Y3RhPd2InSn2 in Cm, no. 8, neutral interstitial Pd (Pd_i), 27-atom cell, chemical potentials of the pure elements by PBEsol => formation energy 1.50 eV
ordered In0.375Ga0.625Se in P3m1, no. 156, neutral Ga vacancy (V_Ga) (site 3 of 5), 64-atom cell, chemical potentials of the pure elements by rVV10 => formation energy 2.12 eV
Ba2TiNbO6 (barium titanium niobium oxide) in Fm-3m, no. 225, neutral H interstitial defect (H_i), 30-atom cell, chemical potentials of the pure elements by PET-OMat-S (machine-learned potential) => formation energy 1.64 eV
RbMgBiCl6 (rubidium magnesium bismuth chloride) in P312, no. 149, neutral Ar interstitial defect (Ar_i), 27-atom cell, chemical potentials of the pure elements by HSE06 (remark: doubtful: it includes the strain energy of another functional's geometry) => formation energy 0.58 eV
CdZnGeO4 in I212121, no. 24, neutral Ge vacancy (V_Ge), 28-atom cell, chemical potentials of the pure elements by vdW-DF-cx (remark: doubtful: it includes the strain energy of another functional's geometry) => formation energy 10.10 eV
GeC in P2/m, no. 10, neutral C vacancy (V_C) (site 2 of 2), germanium-rich, 32 atoms/cell by PBEsol+D3(BJ) (remark: doubtful: it includes the strain energy of another functional's geometry) => formation energy 3.28 eV
YInAl6N8 (yttrium indium aluminum nitride) in Pm, no. 6, neutral N vacancy (V_N) (site 7 of 8), 32-atom cell, chemical potentials of the pure elements by optB86b-vdW (remark: doubtful: it includes the strain energy of another functional's geometry) => formation energy 5.32 eV
Y2IrNi in Fm-3m, neutral Y vacancy, 32-atom cell, from the pure elements by optB88-vdW (remark: doubtful: it includes the strain energy of another functional's geometry) => formation energy 3.07 eV
intermetallic Ca2Rh3NiGa4 in P-4m2, no. 115, neutral Rh antisite on the Ga site (Rh_Ga) (site 3 of 3), 30-atom cell, chemical potentials of the pure elements by PET-MAD-S 1.6 (machine-learned potential) => formation energy 1.82 eV
intermetallic Ti2Ga in I4/mmm, no. 139, neutral Ga vacancy (V_Ga), gallium-rich, 27 atoms/cell by PET-OMat-S (machine-learned potential) => formation energy 1.97 eV
HgGeF6 in R-3, no. 148, neutral Li interstitial defect (Li_i), 32-atom cell, chemical potentials of the pure elements by PET-MAD-S 1.6 (machine-learned potential) => formation energy -3.88 eV
AuCu4 in C2/m, neutral Au-on-Cu antisite, 30-atom cell, Au-rich by r2SCAN+D3(BJ) => formation energy 0.14 eV